DFT results

ordered Cs0.5Na0.5PS3 in C2, No. 5
functional: r²SCAN+rVV10
net magnetic moment μ: 0.00 Bohr magnetons per atom

AgZnF5 in C2/c
functional: r2SCAN meta-GGA
net magnetic moment μ: 0.00 Bohr magnetons per atom

TaCrP in Pnma
functional: r2SCAN meta-GGA
net magnetic moment μ: 0.60 Bohr magnetons per atom

TiTaGaC in R3m, No. 160
functional: r2SCAN meta-GGA
net magnetic moment μ: 0.00 Bohr magnetons per atom

LiCuO2 in C2/m
functional: HSEsol
net magnetic moment μ: 0.00 Bohr magnetons per atom

CdZn2BeTe4 in I-42m, No. 121
functional: r²SCANh
net magnetic moment μ: 0.00 Bohr magnetons per atom

LiMn4AsTe3 in P2221
functional: r²SCAN+rVV10
net magnetic moment μ: 0.00 Bohr magnetons per atom

La3Al in I4/mmm, No. 139
functional: DFT (PBE)
net magnetic moment μ: 0.00 Bohr magnetons per atom

Ba2MnTiO6 in Fm-3m, No. 225
functional: r²SCAN+U
net magnetic moment μ: 0.00 Bohr magnetons per atom

LiAg3S2 in Pccm, No. 49
functional: r²SCAN+rVV10
net magnetic moment μ: 0.00 Bohr magnetons per atom

Ti6InSb in Pm-3, No. 200
functional: DFT (PBE)
net magnetic moment μ: 0.00 Bohr magnetons per atom

Fe(OH)3 in R-3, No. 148
functional: HSE06 hybrid DFT
net magnetic moment μ: 0.00 Bohr magnetons per atom

RbCH4(HF2) in Cmc21, No. 36
functional: r²SCAN+D3
net magnetic moment μ: 0.00 Bohr magnetons per atom

TlFeOF2 in Imma, No. 74
functional: r²SCAN+U
net magnetic moment μ: 0.00 Bohr magnetons per atom

Ti2Nb3Ga3 in P63/mcm, No. 193
functional: r2SCAN meta-GGA
net magnetic moment μ: 0.00 Bohr magnetons per atom

Rb2GeAs2 in Ibam, No. 72
functional: r²SCAN+rVV10
net magnetic moment μ: 0.00 Bohr magnetons per atom

Re4Rh3Ge in P-6m2, No. 187
functional: r2SCAN meta-GGA
net magnetic moment μ: 0.00 Bohr magnetons per atom

Dy2PtAu3In2 in Pn-3m, No. 224
functional: DFT (PBE)
remark: 4f moments left out
net magnetic moment μ: 0.00 Bohr magnetons per atom

LiFe2Br6 in Pnnm, No. 58
functional: r²SCAN+U+rVV10
net magnetic moment μ: 0.11 Bohr magnetons per atom

ZrNiSb in Pnma, No. 62
functional: r2SCAN meta-GGA
net magnetic moment μ: 0.00 Bohr magnetons per atom

MoO2 in Pbcn
functional: r²SCAN+U
net magnetic moment μ: 0.67 Bohr magnetons per atom

CsIrO4 in Pbcm, No. 57
functional: r2SCAN meta-GGA
net magnetic moment μ: 0.00 Bohr magnetons per atom

MgZnBe4N4 in P-3m1
functional: HSEsol
net magnetic moment μ: 0.00 Bohr magnetons per atom

Ba5Ga5Pb in P-6m2, No. 187
functional: r2SCAN meta-GGA
net magnetic moment μ: 0.00 Bohr magnetons per atom